Simulation summary

With DFT-PBEsol, we obtain for cubic Ca2 H6 Os1(1 1 1) surface (Fm-3m) (4.1 Å film) an ionization energy of 3.82 eV.